Simulation summary

Calculations on tetragonal Zr₃BN₅ (#130) with r2SCAN meta-GGA yield a volume of 10.1 Å³ per atom.
Calculations on orthorhombic PbInTiS₄ (#62) with r2SCAN meta-GGA yield a volume of 21.1 Å³ per atom.
With r2SCAN meta-GGA, we obtain for MoN2 (P-6m2) a calculated least direct gap of 1.26 eV.
With PBEsol+DMFT at 600 K with a fixed double counting, paramagnetic, we obtain for tetragonal Nb₂Mn (#139) (double counting: fixed, bands: pbesol, kelvin: 600) a paramagnet's gap by DMFT of 0.0 eV, a mass enhancement by DMFT of 1.20, an electronic heat capacity coefficient γ by DMFT, per formula unit of 4.6 mJ/(mol K²), a paramagnet's largest lasting local moment along one axis by DMFT of 0.20 μB and a largest instantaneous local moment along one axis by DMFT of 1.90 μB.